First-principles data

Cd3 Mg1 Te4 (Pmm2) | HSE | average volume per atom 34.9 Å³/atom